| compound | symmetry | case | theory | net magnetization [μB/atom] |
|---|---|---|---|---|
| GdCo2B2 | - | (101) film, about 10 Å thick, with Ir for the outermost Co | GGA-PBEsol | 1.41 |
| Mn3 Nb2 Ta1(110) surface | P4/mmm | 4.3 Å film | GGA-PBEsol | 0.44 |
| Al5 Ni1 Rh6(010) surface | Cmmm | 18.8 Å film | HSE | 0.15 |
| Fe1 Ga3 Mg2(110) surface | Cmcm | 9.0 Å film | GGA-PBEsol | 0.23 |